First-principles data

Mg3NiAl3Si2 (P-62m, no. 189); DFT (r2SCAN); states at the Fermi level 0.18 per eV per atom
Ca6Mg2O (Fm-3m, no. 225); DFT (r2SCAN); states at the Fermi level 0.87 per eV per atom
Mg9Cu2Al3Si7 (P-6, no. 174); DFT (r2SCAN); states at the Fermi level 0.15 per eV per atom
Sc3NiSi2 (Pnma); DFT (r2SCAN); states at the Fermi level 0.52 per eV per atom
Ba2CuP2 (C2/m, no. 12); r2SCAN+rVV10; states at the Fermi level 0.024 per eV per atom
Mg4Ir2B3 (C2/m); DFT (r2SCAN); states at the Fermi level 0.27 per eV per atom
Ni3Cu2Zn2 (C2/m, no. 12); DFT (r2SCAN); states at the Fermi level 0.62 per eV per atom
Sr2MgPt3Al4 (P-4m2, no. 115); DFT (r2SCAN); states at the Fermi level 0.57 per eV per atom
Sm3Co6Sn5 (Immm); DFT (r2SCAN); states at the Fermi level 0.66 per eV per atom
Hf6FeSi2 (P-62m, no. 189); DFT (r2SCAN); states at the Fermi level 0.76 per eV per atom
Y2MgIr4Ga3 (P-4m2, no. 115); DFT (r2SCAN); states at the Fermi level 0.42 per eV per atom
SrMgPd2Si2 (P-3m1, no. 164); DFT (r2SCAN); states at the Fermi level 0.39 per eV per atom
Ti3MnB4 (Pmmm, no. 47); DFT (r2SCAN); states at the Fermi level 0.25 per eV per atom
Ta2Ge (Pnma, no. 62); DFT (r2SCAN); states at the Fermi level 0.33 per eV per atom
LaY3Al2 (Pmc21, no. 26); DFT (r2SCAN); states at the Fermi level 0.84 per eV per atom
CaZrIr4 (F-43m, no. 216); DFT (r2SCAN); states at the Fermi level 0.43 per eV per atom
Ta6NbCo6 (R-3m, no. 166); DFT (r2SCAN); states at the Fermi level 0.93 per eV per atom
Cu7Ge3 (C2/m, no. 12); DFT (r2SCAN); states at the Fermi level 0.29 per eV per atom
La2Ni4PdAs3 (P-4m2, no. 115); DFT (r2SCAN); states at the Fermi level 0.65 per eV per atom
La8Ir3AuTe4 (R-3m, no. 166); r2SCAN+rVV10; states at the Fermi level 0.75 per eV per atom
Sc3ZrZn2 (P4/mmm, no. 123); DFT (r2SCAN); states at the Fermi level 0.95 per eV per atom
Ba3InIr2O9 (P63/mmc); DFT (r2SCAN); states at the Fermi level 0.26 per eV per atom
Sr2Au6Al (Fm-3m, no. 225); DFT (r2SCAN); states at the Fermi level 0.29 per eV per atom
Sr2Ca6IrAu (Fm-3m); DFT (r2SCAN); states at the Fermi level 0.64 per eV per atom